crystal; space group; theory; result; measured
tetragonal MgNi4Si6; I-42m; DFT (r2SCAN); bulk modulus 143 GPa; -
triclinic Sm2Zn(SO4)2(TeO3)2; P-1; DFT (r2SCAN); "mean Bader charge (Sm) 2.33 e; mean Bader charge (Zn) 1.42 e; mean Bader charge (Te) 2.41 e; mean Bader charge (S) 4.09 e; mean Bader charge (O) -1.36 e"; -
Ca3Ag2In4; C2/m; DFT (r2SCAN); "interband ε2 (3 eV) 8.9; interband ε2 (5 eV) 4.4"; -
orthorhombic LaSnGe; Cmcm; DFT (r2SCAN); "wavelength (dip in reflectance) 460 nm; reflectance (dip in reflectance) 46 %"; -
cubic V6GaSn; Pm-3; DFT (r2SCAN); calculated band gap with spin-orbit coupling 0.00 eV; -
monoclinic Ba6Pd2HBr3; C2/m; r2SCAN+rVV10; "wavelength (dip in reflectance) 420 nm; reflectance (dip in reflectance) 12 %"; -
monoclinic MnHClF2; P21/m; r2SCAN+U+rVV10; formation energy -2.00 eV per atom; -
BaIn2GaGe; Imm2; DFT (r2SCAN); "unscreened plasma energy of free electrons 4.24 eV; least unscreened plasma energy over polarisations 1.72 eV; lowest plasmon 11.33 eV; plasmonic quality −ε1/ε2 at 633 nm 0.00; sunlight absorbed by an opaque piece 38 %; daylight through a 10 nm film 17 %"; -
tetragonal GeBSe4; I41/a; hybrid DFT (HSE06); calculated band gap 0.00 eV; -
monoclinic Sr9Co2Mn5O21; C2/c; r2SCAN+U; "electron density of states mass 14 m_e; effective density of conduction states at 300 K 1.3e+21 per cm³; distance to the next conduction band of its spin 0.00 eV; hole mass 40 m_e; hole density of states mass 16 m_e; effective density of valence states at 300 K 1.6e+21 per cm³"; -
triclinic BaAg2OsBr8; P-1; r2SCAN+rVV10 shifted to the HSE06 gap; "calculated onset above band gap 0.07 eV; onset of direct absorption at 10 per μm 1.78 eV; direct absorption at 589 nm 20 per μm; efficiency of an ideal solar cell 0.5 μm thick by direct absorption 30.9 %"; -
orthorhombic Y4AsTe3; Cmmm; r2SCAN+rVV10; "plasma frequency 3.29 eV; rms Fermi velocity 5.29 ×10⁵ m/s; resistivity times mean free path 25.6 ×10⁻¹⁶ Ω m²; lowest plasma frequency 2.95 eV; highest plasma frequency 3.48 eV; resistivity times mean free path along best axis 23.1 ×10⁻¹⁶ Ω m²"; -
ScTaPt2Sn2; Pmn21; r2SCAN shifted to the HSE06 gap; "calculated onset above band gap 0.79 eV; onset of direct absorption at 10 per μm 2.06 eV; direct absorption at 589 nm 14 per μm; efficiency of an ideal solar cell 0.5 μm thick by direct absorption 14.4 %"; -
monoclinic Na2Pb3PaSe6; C2/m; r2SCAN+rVV10; "electrons per atom (filled shells, Se 4p) 4.7; band centre from the valence band top (filled shells, Se 4p) -3.05 eV"; -
Ag5ZnGa4; C2/m; DFT (r2SCAN); "field gradient Vzz (Zn) -3.29 ×10²¹ V/m²; field gradient's asymmetry (Zn) 0.42; quadrupole coupling size (Zn) 9.69 MHz; highest NQR line (Zn) 2.82 MHz"; -
monoclinic C8H10O8P2U; P21/c; r2SCAN+SOC; "valence spin splitting 0.00 meV; valence spin splitting coefficient α 0.00 eV Å; conduction spin splitting 0.00 meV; conduction spin splitting coefficient α 0.00 eV Å"; -
monoclinic GdCl3·6H2O; P2/c; r2SCAN+rVV10; "energy above hull 0.0 meV/atom; cohesive energy 3.83 eV/atom; density 2.58 g/cm³"; density 2.424 g/cm³ (273 K)
cubic Mg2RhPd; Fm-3m; DFT (r2SCAN); "nearest neighbours (Mg–Pd) 2.70 Å; nearest neighbours (Mg–Rh) 2.70 Å"; -
tetragonal VRh4Ga3; P4/mmm; DFT (r2SCAN); "mean Bader basin volume (V) 9.7 Å³; mean Bader basin volume (Rh) 16.6 Å³; mean Bader basin volume (Ga) 11.0 Å³"; -
Ba3Ga3TaSi2O14; P321; DFT (r2SCAN); "mean Bader charge (Ba) 1.66 e; mean Bader charge (Ga) 1.98 e; mean Bader charge (Ta) 3.06 e; mean Bader charge (Si) 3.30 e; mean Bader charge (O) -1.47 e"; -
cubic ordered Nb3In0.5Al0.5; Pm-3; DFT (r2SCAN); "nearest neighbours (Nb–Nb) 2.52 Å; nearest neighbours (Nb–Al) 2.91 Å; nearest neighbours (Nb–In) 2.95 Å"; -
tetragonal LuBi2O4Br; P4/mmm; DFT (r2SCAN); "mean Bader charge (Lu) 2.27 e; mean Bader charge (Bi) 1.86 e; mean Bader charge (O) -1.32 e; mean Bader charge (Br) -0.72 e"; -
monoclinic Na2SiO2(OH)2·5H2O; P21; r2SCAN+rVV10; electron effective mass 0.51 electron masses; -
orthorhombic SrMgSn6; Amm2; DFT (r2SCAN); formation energy -0.14 eV per atom; -